{"formula": "monoclinic cesium lutetium copper telluride CsLu₃Cu₂Te₆", "sg": "#12", "case": "V_Cu⁰ defect", "xc": "r2SCAN+rVV10", "change in net magnetic moment per vacancy [Bohr magnetons]": 0.00}
{"formula": "Rh3Te4", "sg": "C2/m", "xc": "r2SCAN+rVV10", "crystal elongation from the Wulff construction": 1.16, "flatness of the Wulff construction": 1.31, "fraction of the Wulff shape covered by the predominant {hkl} family [%]": 36, "area-weighted mean surface energy from the Wulff construction [J/m2]": 0.71, "formation energy E_f of 5 nm NPs [eV atom⁻¹]": -0.303, "Wulff shape sphericity Ψ": 0.89}
{"formula": "tetragonal Ag₂CuPS₄", "sg": "#82", "xc": "r²SCAN", "density ρ [g/cm3]": 4.57, "energy above the convex hull of competing phases [meV per atom]": 7, "cohesive energy of the solid [eV atom⁻¹]": 3.40}
{"formula": "Cu3FeS4", "sg": "I-42m", "xc": "r²SCAN", "density ρ [g/cm3]": 4.41, "energy above the convex hull of competing phases [meV per atom]": 5, "cohesive energy of the solid [eV atom⁻¹]": 3.93, "DOS at E_F [per eV per atom]": 0.47, "lab value": "Cu3FeS4 (idaite): density = 4.2 g/cm³ (specific gravity)"}